Calculated properties

| crystal | symmetry | functional | average nearest-neighbor distance at the 12-coordinate Ru site [angstrom] |
|---|---|---|---|
| monoclinic RuCu₂Al₂ | No. 8 | DFT-r2SCAN | 2.668 |